Simulation summary

Al$_9$Fe$_2$Mg (P6/mmm)
functional: r2SCAN meta-GGA
distance between the nearest iron and aluminum atoms: 2.38 Å
minimum Mg–Mg interatomic distance: 3.27 Å

Au$_6$RhBa$_{12}$ (R-3)
functional: r2SCAN meta-GGA
distance between the nearest barium and rhodium atoms: 3.02 Å
distance between the nearest barium and gold atoms: 3.21 Å

MgPd12Al3 (P4/mmm)
functional: r2SCAN meta-GGA
distance between the nearest palladium and aluminum atoms: 2.71 Å
minimum Pd–Pd interatomic distance: 2.72 Å
distance between the nearest magnesium and palladium atoms: 2.76 Å

Zr$_2$ULa$_3$N$_6$ (C2/m)
functional: r2SCAN meta-GGA
distance between the nearest uranium and nitrogen atoms: 2.29 Å
distance between the nearest zirconium and nitrogen atoms: 2.31 Å
distance between the nearest lanthanum and nitrogen atoms: 2.65 Å